DFT results

Compound & Symmetry & System & Functional & Result \\
\hline
Sn$_3$As$_4$ & P$\bar{4}$3m & free carriers (electrons) & HSE06 + spin-orbit coupling & 600 K Seebeck coefficient when doped to 1e+18 carriers per cubic centimeter -536 uV/K; 600 K Seebeck coefficient when doped to 1e+19 carriers per cubic centimeter -342 uV/K; 600 K Seebeck coefficient when doped to 1e+20 carriers per cubic centimeter -171 uV/K; 600 K Seebeck coefficient when doped to 1e+21 carriers per cubic centimeter -66 uV/K \\
MgInGaSe$_4$ & I$\bar{4}$ & free carriers (electrons) & r2SCAN + spin-orbit coupling & 600 K Seebeck coefficient when doped to 1e+18 carriers per cubic centimeter -388 uV/K; 600 K Seebeck coefficient when doped to 1e+19 carriers per cubic centimeter -200 uV/K; 600 K Seebeck coefficient when doped to 1e+20 carriers per cubic centimeter -66 uV/K \\
barytocalcite barium calcium carbonate & - & p-type transport & HSE06 + spin-orbit coupling & 600 K Seebeck coefficient when doped to 1e+18 carriers per cubic centimeter 723 uV/K; 600 K Seebeck coefficient when doped to 1e+19 carriers per cubic centimeter 524 uV/K; 600 K Seebeck coefficient when doped to 1e+20 carriers per cubic centimeter 327 uV/K; 600 K Seebeck coefficient when doped to 1e+21 carriers per cubic centimeter 142 uV/K \\
β-quartz silica & - & free carriers (electrons) & r2SCAN + spin-orbit coupling & 600 K Seebeck coefficient when doped to 1e+18 carriers per cubic centimeter -501 uV/K; 600 K Seebeck coefficient when doped to 1e+19 carriers per cubic centimeter -306 uV/K; 600 K Seebeck coefficient when doped to 1e+20 carriers per cubic centimeter -129 uV/K \\